Compound  Symmetry  System  Theory  Result  experimental value
L10 NiFe  -  +1% uniaxial strain parallel to [001]  r²SCAN  magnetization M 1.7 μ_B/atom  unstrained Fe0.5Ni0.5 (alloy, Fm-3m): saturation moment per atom = 1.56 μB (single crystal, 300 K, disordered, volume magnetization)
SnPtS4  -  sheet, biaxially strained in plane by -1%  PBE  mean NN distance 2.431 Å; thickness d from the bottommost to the topmost atom 2.842 Å; d_min(S–first shell) 2.403 Å; maximum first-shell bond length around sulfur 2.577 Å  -
RuAl2  I4/mmm, No. 139  -  r²SCAN  heat of formation -0.8 eV per atom  -
NbW2TiO8  Cmmm, No. 65  -  PBE  V/N 11 Å³ per atom  -